* the aqueous cleavage of the Si-O bond of SiF3-OZr(OH)3 (a cluster model of a silicate of Zr) by HF, 3 further explicit waters, etchant at 1 mol/L, associative path: ωB97M-V/C-PCM//B3LYP-D4 (remark: this method missed its lab check; in ωB97M-V/SMD it lies below a neighboring minimum, so is no barrier from that side; includes the metal's uptake of water; the metal may hold too few waters; forms with a further bridge, which can be much lower, were left out) ΔG_TS4 relative to the sum of the isolated reactants (H transfer, T = 25 °C) -66.3 kJ mol⁻¹
* the aqueous cleavage of the Si-Si bond of SiF3-SiH3 (a cluster model of silicon) by F⁻ with NH4⁺, 3 further explicit waters, etchant at 1 mol/L, its parts already together, associative path: ωB97M-V/C-PCM//B3LYP-D4 (remark: this method missed its lab check; in ωB97M-V/SMD it lies below a neighboring minimum, so is no barrier from that side) Gibbs free energy change at 25 °C from the separated reactants to transition state 4 (in which 2 H transfers occur) 39.7 kJ mol⁻¹
* the aqueous cleavage of the Si-N bond of Si(NHSiH3)(NH2)2-NHSiH3 (a cluster model of silicon nitride) by H2F3⁻, 3 further explicit waters, etchant at 1 mol/L, associative path: ωB97M-V/C-PCM//B3LYP-D4 (remark: this method missed its lab check; in ωB97M-V/SMD it lies below a neighboring minimum, so is no barrier from that side) ΔG_TS4 relative to the sum of the isolated reactants (H transfer, T = 25 °C) -20.6 kJ mol⁻¹
* cleavage of the Si–O bond in the Ti silicate model cluster SiF3-OTi(OH)3 by aqueous HF, associative attack at 1 molar etchant, with 3 more water molecules included explicitly: PBE0-D3(BJ)/SMD//B3LYP-D4 (remark: this method missed its lab check; in ωB97M-V/SMD it lies below a neighboring minimum, so is no barrier from that side; includes the metal's uptake of water; the metal may hold too few waters; forms with a further bridge, which can be much lower, were left out) ΔG_TS4 relative to the sum of the isolated reactants (H transfer, T = 25 °C) 12.0 kJ mol⁻¹